DFT results

At the MS-PBEl level, the (001) surface of Mg2Pd2Ga3 (C2/m) (12.4 Å film) (remark: doubtful) shows an electronic DOS in a window of about ±0.2 eV centered on the Fermi energy of 0.339 states/eV per atom.